Relaxed structures from a DFT study of an N vacancy near the interface of pseudomorphic Al0.5Ga0.5N on GaN(0001)

They can include metastable forms and reference structures, such as a clean host or a free molecule. Learned potentials proposed many of the starting structures, and made any amorphous part.

A periodic cell (Al40Ga120N159, charge -4, net moment 1 μB), relaxed in r2SCAN:
319
Lattice="12.7344 0 0 0 11.0283 0 0 0 25.6158" pbc="T T T"
N 6.33 1.804 0.748
N 9.543 1.821 0.686
N 4.788 4.634 0.715
N 7.951 4.57 0.68
N 11.131 4.578 0.73
N 1.514 4.678 0.65
N 3.178 7.347 0.723
N 6.387 7.333 0.678
N 9.547 7.341 0.729
N 12.7 7.362 0.68
N 4.81 9.993 0.662
N 1.564 10.057 0.732
N 7.969 10.101 0.729
N 11.126 10.106 0.684
N 0.026 1.81 0.754
Ga 3.11 3.513 1.102
Ga 4.514 0.857 1.276
Ga 11.157 0.916 1.342
Ga 6.328 3.648 1.334
Ga 0.026 3.656 1.338
Ga 9.536 3.653 1.337
Ga 1.571 6.448 1.335
Ga 4.776 6.434 1.345
Ga 7.949 6.402 1.335
Ga 11.146 6.418 1.347
Ga 3.185 9.192 1.342
Ga 6.377 9.163 1.341
Ga 12.714 9.188 1.344
Ga 1.829 0.929 1.39
Ga 7.932 0.918 1.353
Ga 9.555 9.186 1.353
N 3.175 3.635 3.207
N 4.774 0.899 3.306
N 7.958 0.904 3.308
N 11.127 0.904 3.303
N 6.364 3.663 3.294
N 9.542 3.662 3.297
N 12.726 3.664 3.299
N 1.583 6.424 3.295
N 4.772 6.425 3.301
N 7.954 6.416 3.295
N 11.136 6.419 3.302
N 3.179 9.175 3.306
N 6.367 9.17 3.302
N 9.548 9.177 3.307
N 12.718 9.17 3.305
N 1.562 0.888 3.381
Ga 3.176 1.821 3.909
Ga 6.348 1.818 3.908
Ga 9.542 1.824 3.932
Ga 12.725 1.823 3.929
Ga 1.612 4.563 3.882
Ga 4.742 4.562 3.875
Ga 7.946 4.577 3.926
Ga 11.14 4.578 3.924
Ga 3.178 7.34 3.925
Ga 6.361 7.335 3.931
Ga 9.544 7.337 3.928
Ga 12.73 7.335 3.934
Ga 1.582 10.088 3.94
Ga 4.77 10.104 3.922
Ga 7.951 10.098 3.932
Ga 11.139 10.1 3.938
N 3.18 1.83 5.891
N 6.364 1.829 5.884
N 9.544 1.828 5.893
N 12.719 1.833 5.9
N 1.591 4.582 5.865
N 4.766 4.581 5.861
N 7.954 4.585 5.887
N 11.135 4.586 5.887
N 3.179 7.339 5.888
N 6.364 7.339 5.891
N 9.545 7.342 5.889
N 12.727 7.339 5.893
N 1.586 10.086 5.906
N 4.771 10.093 5.892
N 7.954 10.098 5.893
N 11.137 10.099 5.898
Ga 1.586 0.909 6.506
Ga 4.77 0.91 6.508
Ga 7.949 0.912 6.519
Ga 11.136 0.912 6.526
Ga 0 3.67 6.513
Ga 3.179 3.665 6.507
Ga 6.355 3.666 6.506
Ga 9.545 3.666 6.519
Ga 1.589 6.414 6.509
Ga 4.769 6.413 6.508
Ga 7.954 6.421 6.52
Ga 11.136 6.421 6.521
Ga 3.181 9.175 6.524
Ga 6.36 9.179 6.52
Ga 9.545 9.18 6.524
Ga 12.729 9.176 6.527
N 1.588 0.911 8.479
N 4.773 0.911 8.476
N 7.956 0.912 8.485
N 11.138 0.911 8.487
N 3.181 3.671 8.475
N 6.362 3.67 8.476
N 9.548 3.669 8.481
N 12.732 3.672 8.481
N 1.589 6.425 8.475
N 4.773 6.424 8.477
N 7.957 6.426 8.481
N 11.138 6.426 8.485
N 3.182 9.181 8.489
N 6.365 9.182 8.482
N 9.547 9.182 8.487
N 12.729 9.181 8.487
Ga 3.181 1.832 9.103
Ga 6.361 1.832 9.109
Ga 9.547 1.832 9.113
Ga 12.732 1.832 9.11
Ga 1.591 4.589 9.109
Ga 4.77 4.587 9.11
Ga 7.955 4.588 9.109
Ga 11.139 4.587 9.114
Ga -0.001 7.344 9.112
Ga 3.18 7.342 9.111
Ga 6.364 7.345 9.109
Ga 9.546 7.344 9.117
Ga 1.588 10.103 9.111
Ga 4.774 10.104 9.11
Ga 7.954 10.102 9.115
Ga 11.14 10.103 9.116
N 3.183 1.837 11.07
N 6.361 1.835 11.078
N 9.549 1.838 11.076
N 12.728 1.835 11.079
N 1.591 4.594 11.074
N 4.769 4.591 11.078
N 7.958 4.594 11.073
N 11.136 4.591 11.081
N 3.178 7.347 11.079
N 9.545 7.349 11.082
N -0.001 7.35 11.076
N 6.366 7.351 11.073
N 1.585 10.106 11.08
N 4.775 10.109 11.074
N 7.953 10.106 11.082
N 11.141 10.108 11.078
Ga 1.591 0.919 11.699
Ga 4.77 0.917 11.71
Ga 7.957 0.919 11.702
Ga 11.138 0.917 11.713
Ga -0.001 3.675 11.701
Ga 3.179 3.672 11.71
Ga 6.366 3.675 11.7
Ga 9.546 3.673 11.713
Ga 1.587 6.429 11.713
Ga 4.774 6.432 11.701
Ga 7.953 6.43 11.712
Ga 11.142 6.432 11.703
Ga 3.182 9.189 11.699
Ga 6.362 9.187 11.712
Ga 9.549 9.189 11.705
Ga 12.73 9.187 11.713
N 1.625 0.94 13.662
N 4.744 0.903 13.688
N 7.993 0.94 13.665
N 11.112 0.903 13.69
N 0.033 3.697 13.664
N 3.152 3.66 13.688
N 6.401 3.697 13.663
N 9.52 3.66 13.69
N 1.56 6.417 13.69
N 7.928 6.417 13.69
N 4.809 6.454 13.663
N 11.176 6.454 13.665
N 3.217 9.212 13.662
N 6.336 9.174 13.69
N 9.585 9.211 13.667
N 12.703 9.175 13.69
Ga 0.003 1.841 14.274
Al 3.184 1.841 14.262
Ga 6.37 1.841 14.273
Al 9.552 1.84 14.265
Al 1.592 4.598 14.263
Ga 4.778 4.599 14.273
Al 7.96 4.598 14.263
Ga 11.146 4.599 14.275
Al 0 7.356 14.264
Ga 3.186 7.357 14.273
Al 6.368 7.355 14.263
Ga 9.554 7.356 14.276
Ga 1.595 10.114 14.274
Al 4.775 10.112 14.263
Ga 7.962 10.113 14.276
Al 11.144 10.112 14.266
N 3.151 1.825 16.16
N 9.52 1.824 16.163
N 0.032 1.861 16.239
N 6.4 1.861 16.238
N 1.558 4.582 16.161
N 4.808 4.62 16.238
N 7.928 4.582 16.16
N 11.174 4.619 16.241
N 6.336 7.34 16.16
N 12.701 7.341 16.162
N 3.215 7.379 16.238
N 9.583 7.376 16.241
N 1.623 10.134 16.239
N 4.743 10.096 16.161
N 7.991 10.133 16.241
N 11.111 10.097 16.165
Al 1.598 0.929 16.8
Ga 4.769 0.921 16.803
Al 7.966 0.929 16.802
Ga 11.138 0.922 16.809
Al 0.005 3.683 16.8
Ga 3.177 3.678 16.802
Al 6.375 3.685 16.797
Ga 9.545 3.677 16.805
Ga 1.585 6.437 16.801
Al 4.782 6.445 16.796
Ga 7.953 6.435 16.804
Al 11.149 6.443 16.801
Al 3.189 9.202 16.802
Ga 6.36 9.193 16.804
Al 9.558 9.2 16.802
Ga 12.729 9.194 16.808
N 8.001 0.95 18.693
N 1.632 0.951 18.691
N 0.036 3.702 18.691
N 6.41 3.705 18.686
N 4.815 6.469 18.685
N 11.182 6.463 18.694
N 3.22 9.226 18.694
N 9.592 9.22 18.695
N 4.747 0.911 18.761
N 11.117 0.911 18.77
N 3.154 3.67 18.759
N 9.522 3.665 18.766
N 1.561 6.429 18.758
N 7.93 6.423 18.764
N 6.338 9.183 18.764
N 12.708 9.186 18.769
Ga 0.019 1.85 19.35
Al 3.183 1.847 19.335
Al 9.551 1.844 19.341
Ga 6.378 1.852 19.338
Al 1.585 4.606 19.326
Ga 4.792 4.614 19.325
Al 7.958 4.601 19.336
Ga 11.155 4.608 19.338
Ga 3.195 7.37 19.333
Al 6.366 7.361 19.333
Ga 9.562 7.366 19.338
Al 12.733 7.363 19.336
Al 4.773 10.12 19.338
Ga 7.971 10.125 19.338
Al 11.142 10.118 19.341
Ga 1.605 10.134 19.351
N 3.156 1.838 21.214
N 9.522 1.826 21.228
N 1.544 4.596 21.202
N 7.929 4.584 21.221
N 6.338 7.345 21.217
N 12.698 7.351 21.22
N 4.742 10.103 21.221
N 11.11 10.103 21.226
N 0.049 1.864 21.308
N 6.404 1.868 21.289
N 4.825 4.635 21.27
N 11.176 4.624 21.293
N 3.219 7.387 21.285
N 9.586 7.382 21.294
N 7.997 10.141 21.292
N 1.63 10.157 21.309
Ga 3.179 3.702 21.842
Ga 4.762 0.934 21.891
Al 7.964 0.935 21.88
Ga 11.146 0.927 21.885
Al 1.63 0.955 21.922
Al 0.01 3.69 21.873
Al 6.374 3.689 21.871
Ga 9.545 3.68 21.876
Ga 1.585 6.444 21.865
Ga 7.951 6.436 21.871
Al 11.152 6.448 21.872
Al 4.784 6.451 21.866
Al 3.192 9.209 21.875
Ga 6.361 9.2 21.869
Al 9.56 9.205 21.874
Ga 12.732 9.205 21.878
N 4.818 6.482 23.747
N 4.738 0.915 23.829
N 7.997 0.948 23.764
N 11.122 0.91 23.831
N 1.688 0.988 23.823
N 0.035 3.705 23.752
N 3.15 3.739 23.75
N 6.405 3.702 23.751
N 9.518 3.659 23.823
N 1.551 6.448 23.805
N 7.928 6.415 23.82
N 11.18 6.462 23.758
N 3.221 9.224 23.753
N 6.344 9.178 23.81
N 9.592 9.217 23.76
N 12.703 9.193 23.821
Ga 6.354 1.844 24.434
Al 9.552 1.837 24.415
Ga 0.039 1.851 24.444
Al 1.581 4.625 24.395
Ga 4.78 4.62 24.401
Al 7.95 4.589 24.408
Ga 11.154 4.599 24.406
Ga 3.19 7.372 24.399
Al 6.367 7.36 24.407
Ga 9.557 7.359 24.401
Al 12.73 7.372 24.409
Ga 1.612 10.141 24.428
Al 4.774 10.114 24.412
Ga 7.965 10.121 24.402
Al 11.144 10.119 24.412
Al 3.237 1.969 24.571

A periodic cell (Al40Ga120N159, charge -3), relaxed in r2SCAN:
319
Lattice="12.7344 0 0 0 11.0283 0 0 0 25.6158" pbc="T T T"
N 9.563 1.84 0.673
N 12.681 1.833 0.692
N 6.46 1.881 0.716
N 1.704 4.505 0.712
N 8.003 4.629 0.677
N 11.181 4.587 0.723
N 4.866 4.683 0.719
N 0.019 7.3 0.678
N 3.202 7.376 0.729
N 6.377 7.422 0.684
N 9.569 7.356 0.723
N 1.551 10.042 0.693
N 7.966 10.125 0.725
N 11.135 10.089 0.667
N 4.74 10.249 0.712
Ga 1.695 0.963 1.08
Ga 11.142 0.901 1.333
Ga 0.06 3.652 1.34
Ga 6.421 3.713 1.347
Ga 9.576 3.674 1.334
Ga 1.635 6.38 1.337
Ga 7.957 6.463 1.338
Ga 3.185 9.241 1.342
Ga 9.553 9.194 1.35
Ga 12.723 9.153 1.332
Ga 6.331 9.271 1.344
Ga 7.989 0.933 1.357
Ga 4.725 1.216 1.384
Ga 3.42 3.515 1.39
Ga 11.161 6.42 1.351
Ga 4.803 6.484 1.358
N 1.643 0.946 3.178
N 4.806 0.933 3.345
N 7.984 0.932 3.308
N 11.159 0.918 3.287
N 0.023 3.684 3.292
N 6.395 3.696 3.304
N 9.569 3.683 3.29
N 1.606 6.44 3.29
N 7.97 6.448 3.293
N 11.157 6.438 3.301
N 4.795 6.457 3.309
N 0.006 9.193 3.285
N 3.199 9.204 3.294
N 6.377 9.21 3.297
N 9.56 9.198 3.3
N 3.209 3.706 3.351
Ga 0.05 1.829 3.875
Ga 9.578 1.846 3.935
Ga 3.197 1.851 3.931
Ga 6.391 1.856 3.946
Ga 1.613 4.604 3.931
Ga 4.802 4.617 3.948
Ga 7.983 4.609 3.936
Ga 11.166 4.595 3.927
Ga 0.019 7.36 3.928
Ga 3.193 7.369 3.928
Ga 6.383 7.375 3.936
Ga 9.565 7.36 3.932
Ga 4.785 10.13 3.931
Ga 7.969 10.123 3.936
Ga 11.157 10.114 3.93
Ga 1.606 10.152 3.874
N 0.019 1.84 5.854
N 3.191 1.845 5.896
N 9.567 1.847 5.89
N 6.386 1.852 5.903
N 1.6 4.606 5.893
N 4.796 4.61 5.904
N 7.976 4.606 5.892
N 11.156 4.601 5.884
N 0.012 7.36 5.885
N 3.192 7.362 5.887
N 6.381 7.365 5.893
N 9.563 7.36 5.888
N 1.6 10.126 5.854
N 4.785 10.116 5.894
N 7.97 10.118 5.892
N 11.152 10.115 5.885
Ga 1.601 0.925 6.518
Ga 4.786 0.929 6.519
Ga 7.975 0.928 6.53
Ga 11.164 0.928 6.511
Ga 0.014 3.674 6.513
Ga 3.195 3.685 6.518
Ga 6.384 3.689 6.535
Ga 9.566 3.685 6.525
Ga 1.602 6.441 6.523
Ga 4.785 6.448 6.528
Ga 7.971 6.444 6.527
Ga 11.156 6.439 6.521
Ga 0.017 9.202 6.509
Ga 3.186 9.204 6.513
Ga 6.375 9.202 6.528
Ga 9.562 9.198 6.525
N 1.598 0.923 8.481
N 4.784 0.925 8.482
N 7.969 0.924 8.489
N 11.153 0.924 8.474
N 0.007 3.677 8.478
N 3.192 3.682 8.481
N 6.377 3.683 8.494
N 9.559 3.681 8.483
N 1.599 6.439 8.482
N 4.782 6.442 8.489
N 7.967 6.439 8.485
N 11.15 6.437 8.483
N 0.009 9.196 8.472
N 3.187 9.197 8.479
N 6.375 9.197 8.486
N 9.558 9.195 8.486
Ga 0.006 1.841 9.116
Ga 3.191 1.844 9.111
Ga 6.373 1.842 9.119
Ga 9.563 1.843 9.114
Ga 1.599 4.599 9.111
Ga 4.78 4.601 9.119
Ga 7.969 4.602 9.12
Ga 11.151 4.598 9.116
Ga 0.008 7.359 9.112
Ga 3.187 7.36 9.117
Ga 6.375 7.359 9.119
Ga 9.558 7.356 9.119
Ga 1.596 10.114 9.116
Ga 4.78 10.116 9.113
Ga 7.965 10.113 9.12
Ga 11.153 10.115 9.11
N 3.185 1.841 11.076
N 6.365 1.839 11.085
N 9.554 1.841 11.077
N 12.732 1.838 11.082
N 1.594 4.598 11.075
N 4.773 4.596 11.084
N 7.962 4.599 11.081
N 11.141 4.595 11.082
N 0.002 7.356 11.075
N 3.181 7.354 11.082
N 6.37 7.356 11.08
N 9.548 7.353 11.084
N 1.589 10.11 11.082
N 4.777 10.112 11.077
N 7.956 10.11 11.085
N 11.145 10.113 11.074
Ga 1.594 0.922 11.703
Ga 4.772 0.919 11.715
Ga 7.961 0.922 11.705
Ga 11.141 0.919 11.715
Ga 0.002 3.679 11.704
Ga 3.181 3.676 11.714
Ga 6.369 3.679 11.706
Ga 9.55 3.676 11.716
Ga 1.589 6.434 11.713
Ga 4.776 6.436 11.706
Ga 7.957 6.434 11.718
Ga 11.145 6.436 11.703
Ga 3.185 9.193 11.704
Ga 6.364 9.191 11.716
Ga 9.553 9.193 11.704
Ga 12.732 9.191 11.714
N 1.621 0.936 13.666
N 4.74 0.899 13.693
N 7.988 0.936 13.668
N 11.107 0.899 13.693
N 0.03 3.693 13.666
N 3.149 3.656 13.692
N 6.397 3.693 13.668
N 9.515 3.656 13.694
N 1.557 6.413 13.691
N 7.924 6.413 13.695
N 11.172 6.45 13.666
N 4.805 6.45 13.668
N 3.213 9.207 13.667
N 6.332 9.17 13.694
N 9.579 9.207 13.667
N 12.699 9.17 13.692
Al 3.18 1.836 14.265
Ga 6.365 1.838 14.276
Al 9.546 1.836 14.265
Ga 12.733 1.837 14.274
Al 1.589 4.593 14.264
Ga 4.774 4.595 14.277
Al 7.954 4.593 14.268
Ga 11.141 4.594 14.275
Al 12.731 7.349 14.264
Ga 3.182 7.351 14.276
Al 6.363 7.351 14.268
Ga 9.549 7.351 14.276
Ga 1.59 10.108 14.275
Al 4.771 10.108 14.265
Ga 7.957 10.109 14.276
Al 11.138 10.107 14.264
N 3.141 1.814 16.164
N 9.505 1.815 16.165
N 0.021 1.851 16.241
N 6.388 1.852 16.243
N 1.551 4.572 16.162
N 4.798 4.608 16.244
N 7.916 4.572 16.168
N 11.164 4.608 16.241
N 6.324 7.329 16.168
N 12.693 7.325 16.163
N 3.207 7.363 16.243
N 9.572 7.365 16.243
N 1.614 10.12 16.242
N 4.734 10.086 16.164
N 7.979 10.123 16.244
N 11.099 10.084 16.163
Al 1.587 0.916 16.797
Ga 4.758 0.91 16.803
Al 7.951 0.917 16.802
Ga 11.123 0.909 16.798
Ga 3.167 3.667 16.803
Al 6.362 3.674 16.805
Ga 9.534 3.667 16.804
Al 12.731 3.676 16.797
Ga 1.577 6.422 16.805
Al 4.771 6.43 16.805
Ga 7.942 6.425 16.806
Al 11.138 6.43 16.8
Al 3.182 9.186 16.798
Ga 6.349 9.182 16.807
Al 9.544 9.188 16.799
Ga 12.716 9.178 16.799
N 1.613 0.93 18.692
N 7.976 0.934 18.698
N 0.026 3.695 18.69
N 6.389 3.69 18.702
N 4.8 6.444 18.702
N 11.166 6.446 18.695
N 3.213 9.2 18.692
N 9.57 9.203 18.694
N 4.729 0.893 18.765
N 11.091 0.891 18.758
N 3.141 3.649 18.765
N 9.506 3.652 18.766
N 1.551 6.404 18.768
N 7.913 6.409 18.77
N 6.32 9.166 18.77
N 12.686 9.158 18.759
Al 3.166 1.828 19.329
Ga 6.356 1.835 19.343
Al 9.529 1.829 19.331
Ga 12.721 1.839 19.316
Al 1.581 4.582 19.34
Ga 4.767 4.59 19.346
Al 7.941 4.587 19.337
Ga 11.139 4.592 19.334
Ga 3.18 7.348 19.339
Al 6.349 7.345 19.34
Ga 9.547 7.349 19.335
Al 12.72 7.336 19.333
Ga 1.587 10.095 19.317
Al 4.757 10.104 19.34
Ga 7.951 10.107 19.337
Al 11.123 10.097 19.327
N 3.122 1.803 21.214
N 9.49 1.81 21.218
N 1.554 4.556 21.231
N 7.909 4.57 21.226
N 6.315 7.33 21.23
N 12.69 7.309 21.222
N 4.72 10.092 21.231
N 11.089 10.075 21.214
N 6.37 1.848 21.305
N 12.732 1.854 21.265
N 4.786 4.6 21.308
N 11.163 4.603 21.292
N 3.202 7.36 21.298
N 9.57 7.361 21.294
N 1.605 10.097 21.266
N 7.971 10.12 21.296
Al 1.555 0.896 21.809
Ga 4.727 0.917 21.897
Al 7.941 0.916 21.869
Ga 11.11 0.902 21.854
Ga 3.16 3.636 21.899
Al 6.358 3.673 21.876
Ga 9.529 3.662 21.867
Al 12.73 3.668 21.867
Ga 1.576 6.407 21.88
Al 4.766 6.427 21.875
Ga 7.934 6.425 21.871
Al 11.135 6.423 21.868
Al 3.174 9.185 21.869
Ga 6.333 9.187 21.88
Al 9.537 9.185 21.866
Ga 12.707 9.165 21.857
N 1.527 0.878 23.66
N 7.97 0.938 23.752
N 11.069 0.879 23.8
N 0.038 3.686 23.754
N 6.402 3.7 23.758
N 9.51 3.651 23.818
N 1.561 6.381 23.835
N 4.804 6.45 23.759
N 7.91 6.42 23.823
N 11.168 6.438 23.755
N 12.669 9.13 23.804
N 3.21 9.208 23.756
N 6.301 9.189 23.834
N 9.564 9.203 23.753
N 4.682 0.922 23.861
N 3.145 3.593 23.865
Ga 6.35 1.848 24.408
Al 9.527 1.828 24.401
Ga 12.698 1.821 24.375
Al 1.607 4.55 24.44
Ga 4.778 4.589 24.412
Al 7.954 4.598 24.404
Ga 11.151 4.583 24.398
Ga 9.551 7.35 24.395
Al 12.728 7.319 24.405
Ga 3.186 7.353 24.404
Al 6.349 7.365 24.41
Ga 1.56 10.079 24.377
Al 4.738 10.141 24.441
Ga 7.947 10.116 24.399
Al 11.122 10.09 24.392
Al 3.025 1.741 24.47

A periodic cell (Al40Ga120N159, charge -2, net moment 1 μB), relaxed in r2SCAN:
319
Lattice="12.7344 0 0 0 11.0283 0 0 0 25.6158" pbc="T T T"
N 9.549 1.837 0.678
N 6.417 1.852 0.714
N 12.686 1.853 0.713
N 1.582 4.622 0.694
N 4.776 4.617 0.742
N 7.96 4.599 0.682
N 11.138 4.602 0.729
N 3.184 7.368 0.732
N 6.372 7.356 0.683
N 9.551 7.354 0.727
N 12.725 7.358 0.683
N 1.58 10.113 0.729
N 4.789 10.101 0.68
N 7.967 10.109 0.724
N 11.133 10.107 0.677
Ga 1.685 1.036 1.24
Ga 4.688 1.021 1.228
Ga 11.133 0.915 1.338
Ga 0.014 3.683 1.347
Ga 6.361 3.682 1.347
Ga 9.544 3.671 1.336
Ga 1.588 6.441 1.343
Ga 7.951 6.431 1.34
Ga 3.188 9.222 1.341
Ga 6.361 9.198 1.34
Ga 12.729 9.2 1.339
Ga 7.969 0.921 1.351
Ga 3.172 3.569 1.359
Ga 4.776 6.446 1.355
Ga 11.149 6.438 1.352
Ga 9.556 9.193 1.351
N 1.606 0.939 3.257
N 4.76 0.937 3.251
N 7.961 0.927 3.305
N 11.139 0.925 3.297
N 0 3.691 3.304
N 3.182 3.712 3.347
N 6.369 3.69 3.304
N 9.548 3.682 3.295
N 7.957 6.44 3.299
N 11.143 6.442 3.306
N 1.586 6.452 3.302
N 4.779 6.453 3.309
N 3.185 9.202 3.298
N 6.369 9.201 3.298
N 9.552 9.198 3.305
N 12.728 9.201 3.297
Ga 0.014 1.843 3.904
Ga 6.35 1.843 3.905
Ga 9.551 1.846 3.934
Ga 3.184 1.858 3.92
Ga 1.589 4.614 3.939
Ga 4.777 4.613 3.936
Ga 7.958 4.601 3.933
Ga 11.142 4.6 3.929
Ga -0.001 7.367 3.935
Ga 3.182 7.368 3.93
Ga 6.368 7.367 3.935
Ga 9.549 7.359 3.933
Ga 1.593 10.137 3.9
Ga 4.772 10.137 3.905
Ga 7.957 10.118 3.932
Ga 11.143 10.12 3.935
N 0.001 1.845 5.876
N 3.183 1.846 5.89
N 6.364 1.845 5.877
N 9.55 1.846 5.892
N 1.584 4.609 5.902
N 4.78 4.608 5.9
N 7.959 4.603 5.893
N 11.14 4.603 5.891
N 3.182 7.363 5.892
N 6.368 7.363 5.894
N 9.549 7.36 5.892
N 12.732 7.363 5.894
N 1.59 10.121 5.874
N 4.775 10.121 5.877
N 7.959 10.117 5.891
N 11.14 10.117 5.893
Ga 1.591 0.928 6.514
Ga 4.773 0.928 6.515
Ga 7.954 0.928 6.517
Ga 11.145 0.929 6.517
Ga 3.183 3.686 6.513
Ga 6.366 3.681 6.52
Ga 9.55 3.684 6.523
Ga 12.732 3.681 6.52
Ga 1.59 6.445 6.525
Ga 4.774 6.444 6.525
Ga 7.957 6.441 6.524
Ga 11.142 6.44 6.524
Ga 0.003 9.202 6.517
Ga 3.182 9.204 6.511
Ga 6.362 9.202 6.517
Ga 9.549 9.198 6.524
N 1.59 0.924 8.481
N 4.775 0.924 8.478
N 7.957 0.924 8.482
N 11.142 0.925 8.479
N 3.183 3.682 8.479
N 6.367 3.679 8.485
N 9.55 3.681 8.483
N 12.732 3.679 8.485
N 1.591 6.441 8.486
N 4.774 6.44 8.488
N 7.958 6.438 8.484
N 11.141 6.438 8.486
N 0 9.197 8.479
N 3.182 9.198 8.479
N 6.365 9.197 8.48
N 9.55 9.195 8.486
Ga 3.184 1.844 9.108
Ga 6.364 1.841 9.114
Ga 9.551 1.843 9.111
Ga 12.733 1.841 9.114
Ga 1.592 4.6 9.11
Ga 4.773 4.599 9.112
Ga 7.958 4.6 9.114
Ga 11.141 4.598 9.116
Ga 0 7.359 9.113
Ga 3.181 7.36 9.114
Ga 6.367 7.359 9.113
Ga 9.549 7.356 9.117
Ga 1.591 10.115 9.113
Ga 4.774 10.116 9.11
Ga 7.956 10.114 9.114
Ga 11.144 10.116 9.111
N 3.184 1.841 11.071
N 6.362 1.838 11.079
N 9.551 1.841 11.073
N 12.73 1.838 11.079
N 1.592 4.598 11.073
N 4.771 4.596 11.078
N 7.959 4.598 11.075
N 11.138 4.596 11.081
N 0 7.356 11.074
N 3.179 7.354 11.079
N 6.368 7.356 11.074
N 9.546 7.352 11.081
N 1.587 10.11 11.078
N 4.775 10.113 11.072
N 7.954 10.11 11.079
N 11.143 10.113 11.073
Ga 1.592 0.922 11.701
Ga 4.771 0.919 11.712
Ga 7.958 0.922 11.702
Ga 11.139 0.919 11.713
Ga 0 3.679 11.702
Ga 3.179 3.676 11.711
Ga 6.366 3.679 11.702
Ga 9.547 3.676 11.713
Ga 1.588 6.434 11.712
Ga 4.775 6.436 11.701
Ga 7.955 6.434 11.714
Ga 11.142 6.436 11.703
Ga 3.183 9.193 11.702
Ga 6.363 9.191 11.713
Ga 9.55 9.193 11.702
Ga 12.731 9.191 11.713
N 1.623 0.936 13.661
N 4.743 0.899 13.685
N 7.99 0.936 13.661
N 11.11 0.899 13.686
N 0.031 3.693 13.661
N 3.151 3.656 13.685
N 6.398 3.693 13.661
N 9.518 3.656 13.687
N 1.56 6.413 13.685
N 4.806 6.45 13.661
N 7.926 6.413 13.687
N 11.174 6.45 13.662
N 3.215 9.207 13.661
N 6.335 9.17 13.686
N 9.582 9.207 13.661
N 12.702 9.17 13.686
Ga 0.001 1.838 14.274
Al 3.183 1.837 14.262
Ga 6.367 1.838 14.274
Al 9.55 1.836 14.263
Al 1.591 4.593 14.263
Ga 4.776 4.594 14.274
Al 7.958 4.593 14.264
Ga 11.144 4.594 14.275
Al 0 7.35 14.263
Ga 3.184 7.351 14.274
Al 6.365 7.35 14.263
Ga 9.551 7.351 14.274
Ga 1.593 10.109 14.274
Al 4.774 10.107 14.262
Ga 7.959 10.108 14.274
Al 11.142 10.107 14.262
N 3.149 1.815 16.159
N 9.516 1.815 16.16
N 0.029 1.852 16.237
N 6.396 1.852 16.236
N 1.558 4.571 16.16
N 4.803 4.608 16.236
N 7.924 4.571 16.161
N 11.172 4.608 16.238
N 6.332 7.328 16.161
N 12.701 7.328 16.161
N 3.212 7.364 16.237
N 9.58 7.365 16.237
N 1.621 10.122 16.236
N 4.741 10.085 16.159
N 7.987 10.122 16.236
N 11.108 10.085 16.159
Al 1.595 0.917 16.799
Ga 4.766 0.91 16.803
Al 7.962 0.917 16.798
Ga 11.134 0.91 16.803
Al 0.005 3.675 16.802
Ga 3.174 3.667 16.805
Al 6.369 3.675 16.801
Ga 9.542 3.667 16.804
Ga 1.583 6.422 16.807
Al 4.778 6.429 16.802
Ga 7.949 6.424 16.804
Al 11.146 6.431 16.8
Al 3.187 9.187 16.798
Ga 6.358 9.18 16.803
Al 9.554 9.188 16.799
Ga 12.726 9.18 16.803
N 1.626 0.932 18.691
N 7.993 0.933 18.691
N 0.037 3.691 18.695
N 6.399 3.692 18.695
N 4.809 6.443 18.696
N 11.177 6.447 18.693
N 3.218 9.202 18.69
N 9.585 9.203 18.691
N 4.742 0.893 18.762
N 11.11 0.893 18.762
N 3.15 3.649 18.763
N 9.517 3.651 18.763
N 1.56 6.404 18.767
N 7.926 6.408 18.764
N 6.334 9.162 18.762
N 12.701 9.163 18.762
Ga 0.007 1.836 19.335
Al 3.178 1.828 19.334
Ga 6.374 1.836 19.335
Al 9.545 1.829 19.332
Al 1.591 4.582 19.345
Ga 4.777 4.589 19.346
Al 7.952 4.585 19.335
Ga 11.15 4.593 19.337
Ga 3.191 7.349 19.339
Al 6.36 7.34 19.336
Ga 9.558 7.35 19.335
Al 12.73 7.341 19.336
Ga 1.599 10.105 19.334
Al 4.769 10.098 19.332
Ga 7.965 10.106 19.333
Al 11.138 10.098 19.332
N 3.147 1.804 21.22
N 9.514 1.81 21.219
N 1.566 4.557 21.237
N 7.921 4.566 21.223
N 6.328 7.319 21.224
N 12.7 7.32 21.224
N 4.738 10.076 21.218
N 11.106 10.078 21.22
N 0.031 1.849 21.291
N 6.399 1.85 21.29
N 4.796 4.596 21.307
N 11.175 4.605 21.294
N 3.214 7.36 21.295
N 9.582 7.361 21.293
N 1.623 10.116 21.288
N 7.989 10.117 21.29
Al 1.597 0.911 21.867
Ga 4.764 0.903 21.868
Al 7.963 0.913 21.865
Ga 11.133 0.904 21.865
Ga 3.173 3.635 21.91
Al 0.006 3.67 21.874
Al 6.369 3.67 21.873
Ga 9.54 3.663 21.869
Ga 1.585 6.415 21.876
Al 4.776 6.422 21.877
Ga 7.948 6.42 21.87
Al 11.148 6.428 21.87
Al 3.188 9.184 21.87
Ga 6.355 9.175 21.868
Al 9.555 9.185 21.867
Ga 12.726 9.176 21.869
N 1.615 0.922 23.749
N 7.999 0.93 23.75
N 4.753 0.881 23.811
N 11.102 0.889 23.813
N 9.515 3.65 23.821
N 0.036 3.692 23.759
N 6.402 3.693 23.758
N 1.561 6.398 23.826
N 4.807 6.44 23.764
N 7.924 6.406 23.822
N 11.178 6.447 23.759
N 3.219 9.203 23.756
N 6.334 9.159 23.818
N 9.586 9.203 23.756
N 12.696 9.158 23.819
N 3.148 3.596 23.883
Ga -0.001 1.835 24.396
Ga 6.378 1.836 24.396
Al 9.547 1.828 24.403
Al 1.591 4.576 24.43
Ga 4.775 4.58 24.425
Al 7.953 4.587 24.406
Ga 11.149 4.591 24.401
Al 6.361 7.341 24.407
Ga 9.556 7.349 24.397
Al 12.733 7.341 24.407
Ga 3.188 7.35 24.404
Ga 1.594 10.104 24.409
Al 4.773 10.097 24.412
Ga 7.963 10.106 24.395
Al 11.138 10.1 24.401
Al 3.178 1.751 24.516
